Calculated properties

According to r2SCAN, an O atom (bonded to 2 In and 1 Ga; 3.19 Å from the defect) at an O vacancy holding one H (charge -1; as H on metal; the missing O was bonded to 1 In, 2 Ga and 1 Zn; nearest metals Ga at 1.8 Å, Ga at 2.1 Å, In at 2.3 Å, Zn at 2.4 Å and In at 3.7 Å) in amorphous InGaZnO4 (remark: not checked against measurements; a learned potential made the glass; metals trap two of the electrons, and in HSE06 such forms are almost never as stable as charge +1; without the cell's charged background, about 0.2 eV higher per unit of positive charge; with the core hole its sign may differ) has an O 1s XPS binding energy shift (initial-state approximation) referenced to the mean of all O sites in the defect-free film of 0.04 eV and an O 1s binding energy shift in the initial-state approximation, relative to the same atom without the defect of 0.20 eV.